We ran MS1 on neutral v_N in Cr3N2 [R-3c] (40-atom cell) (remark: doubtful: the average over energy may be far from the value at the Fermi level itself, and can even change the other way) and found that its density of states within about 0.4 eV of the Fermi energy is 0.949 states/eV per atom.
When a neutral Cu vacancy in Ti2Rh3Cu [P-3m1] (36-atom cell) is calculated with HSE06, the density of states within about 0.4 eV of the Fermi energy is 0.247 states/eV per atom.